Calculated properties

With B3LYP, we obtain for Ga8Sb7P (P3m1) (remark: doubtful: it includes the strain energy of another functional's geometry) an energy of mixing from GaP and GaSb in the P63mc structure of 27.12 meV/atom.
Calculations on Ga2SbP (Pmc2_1, orthorhombic) with vdW-DF2 yield an energy of mixing from GaP and GaSb in the P63mc structure of 52.08 meV/atom.